Relaxed structures from a DFT study of one impact of a neutral 50 eV Ar atom on α-quartz SiO2(0001) with 9.7 geminal silanols per nm², after 6.3 exchanges per nm² of OH for Cl; incident along the normal, aimed at a point 0.1 Å from the highest Si atom, on a line that passes 1.97 Å from Cl 2.7 Å above the top and 1.32 Å from H 1.7 Å above the top

They can include metastable forms, forms that only their symmetry keeps from distorting, and reference structures, such as a clean host or a free molecule. Many lattices were held, and may come from another functional. Learned potentials proposed many of the starting structures, and made any amorphous part.

A slab after an impact (8 Cl, 18 H, 75 O and 35 Si atoms), relaxed in r2SCAN with the first 49 atoms held:
136
Lattice="6.4392 11.153 0 -12.8783 0 0 0 0 26.1" pbc="T T F"
O -7.98 0.035 2
H 0.004 0.703 2.009
O 0.299 1.628 2
H -4.596 2.296 2.009
O -4.301 3.221 2
H -9.195 3.89 2.009
O -8.9 4.815 2
H -0.916 5.483 2.009
O -0.621 6.408 2
H -5.515 7.076 2.009
O -5.221 8.001 2
H 2.764 8.669 2.009
O 3.058 9.595 2
H -1.836 10.263 2.009
H -6.244 0.006 2.192
H -10.844 1.599 2.192
H -2.565 3.192 2.192
H -7.164 4.786 2.192
H 1.115 6.379 2.192
H -3.485 7.972 2.192
H 4.794 9.565 2.192
O -5.337 0.274 2.441
O -9.937 1.867 2.441
O -1.658 3.46 2.441
O -6.257 5.053 2.441
O 2.022 6.647 2.441
O -2.578 8.24 2.441
O -7.177 9.833 2.441
Si -8.772 0.968 3.098
Si -0.493 2.562 3.098
Si -5.092 4.155 3.098
Si 3.187 5.748 3.098
Si -1.413 7.341 3.098
Si -6.012 8.935 3.098
Si 2.267 10.528 3.098
O -3.202 0.513 3.697
O -7.801 2.107 3.697
O 0.478 3.7 3.697
O -4.122 5.293 3.697
O -8.721 6.887 3.697
O -0.442 8.48 3.697
O -5.042 10.073 3.697
O -0.869 1.538 4.291
O -5.468 3.131 4.291
O -10.068 4.724 4.291
O -1.789 6.317 4.291
O -6.388 7.911 4.291
O 1.891 9.504 4.291
O -2.709 11.097 4.291
Si -2.176 0.75 4.937
Si -6.696 2.276 4.892
Si 1.532 3.933 4.882
Si -3.074 5.55 4.907
Si -7.635 7.085 4.863
Si 0.64 8.688 4.894
Si -3.991 10.331 4.911
O -7.181 5.607 5.284
O -6.154 0.886 5.526
O -10.841 2.537 5.475
O 1.149 7.271 5.471
O -3.524 8.928 5.54
O -2.662 4.142 5.564
O 4.483 10.477 5.699
O -11.059 0.054 6.124
O -2.856 1.642 6.102
O -7.292 3.126 6.134
O 0.764 4.734 6.056
O -3.705 6.43 6.103
O -8.177 7.916 6.136
O 0.05 9.54 6.142
Si -7.187 4.671 6.585
Si -10.931 1.549 6.736
Si 0.933 6.213 6.672
Si -2.777 3.093 6.786
Si -3.617 7.891 6.777
Si 0.208 11.014 6.791
Si 4.723 9.372 6.865
O -5.83 5.072 7.347
O -9.553 1.785 7.543
O -8.413 4.955 7.544
O -0.358 6.563 7.538
O -6.744 9.848 7.529
O 2.223 6.216 7.607
O -7.529 0.126 7.709
O 0.714 1.849 7.718
O -1.479 3.267 7.709
O -4.89 8.088 7.738
O -2.351 8.111 7.734
O -4.074 3.263 7.763
O 1.528 11.108 7.76
O 3.776 9.063 8.179
Si -8.626 0.96 8.55
Si -4.841 4.512 8.462
Si -9.53 5.526 8.517
Si -0.312 2.694 8.639
Si -1.171 7.456 8.596
Si -5.925 8.946 8.598
O -3.794 5.643 8.955
O -0.297 8.644 9.243
Si -4.467 0.117 9.321
O 0.372 3.959 9.371
O -9.987 4.27 9.419
O -6.971 8.01 9.379
O -3.138 11.113 9.37
O 3.801 6.655 9.542
Si 4.294 8.18 9.5
O -2.902 0.378 9.559
O -7.872 1.919 9.616
O -0.787 1.715 9.81
O -1.549 6.467 9.818
O -5.264 9.84 9.783
O -5.323 1.325 9.999
Cl -5.944 4.21 10.137
Si -2.782 5.538 10.223
O 1.6 9.944 10.215
O -2.357 4.008 10.432
Si 1.617 4.103 10.383
O -2.874 8.749 10.42
Si -3.78 10.086 10.399
Si 0.076 9.478 10.563
Si -1.77 0.789 10.659
Si -6.805 1.273 10.655
O -0.767 10.843 10.801
O 3.9 8.814 10.916
H 2.988 9.157 10.988
H -6.596 10.426 10.959
H -2.973 8.181 11.209
H -2.585 3.523 11.25
O 5.545 10.855 11.436
Cl -10.979 2.488 11.546
Cl 1.33 5.692 11.581
Cl -3.615 6.206 11.979
Cl -2.755 1.669 12.244
Cl -0.006 8.487 12.315
Cl -4 10.639 12.333
Cl -6.909 2.102 12.484
